Crystal & Method & Remark & Result \\
\hline
gaseous RuCl3F & PBE0-D3(BJ)//ωB97X-D3(BJ) & a ground state's spin is unsure & relative energy of the triplet state (singlet taken as zero) 8.1 kJ/mol; energy of the quintet relative to the singlet -6.2 kJ/mol \\
gaseous NiHBrCl2 & PW6B95-D3(BJ)//ωB97X-D3(BJ) & spin-contaminated; a species has a lower, rearranged form & relative energy of the triplet state (singlet taken as zero) 0.9 kJ/mol \\